Computed values

| Compound | Case | Theory | Electron affinity (EA) [eV] |
|---|---|---|---|
| Pt$_2$S$_3$Se | atomically thin sheet | r²SCAN | 4.57 |